r2SCAN+rVV10//rev-vdW-DF2 run on reaction Ru(acac)2(CO)2* → Ru(acac)2(CO)* + CO* on Ru(0001) precovered with 3.8 NH per nm², 1.59 nm² cell, acac: acetylacetonate (remark: the same calculation in rev-vdW-DF2 missed its lab check on clean surfaces' barriers; any barrier to entering the layer is left out) finished: transition-state energy referenced to the vapour-phase reactant = -2.79 eV